Formula & System & Theory & Remark & Log10 of the uptake rate on Mo(110) over that on Si2N2O (250 °C) & Log10 of the uptake rate on Mo(110) over that on Si2N2O (400 °C) & Log10 of the uptake rate on Mo(110) over that on Si2N2O (550 °C) \\
\hline
bare Mo(110) versus amorphous Si2N2O with 1.7 NH2, 3.4 OH and 3.4 NH per nm² & initial uptake of MoCl5 with no inhibitor, precursor at 10 Pa & transition-state theory on optB88-vdW//r²SCAN+rVV10 (no better than guessing on published processes) & r2SCAN+rVV10 missed its lab check on sticking probabilities; first steps on ideal surfaces, not a film's selectivity; one patch of a glass that a learned potential made; the slab has a lower form; this approach missed its lab check on selectivity; uptake on Mo(110) may be too high & 0.0 & 0.0 & 0.0 \\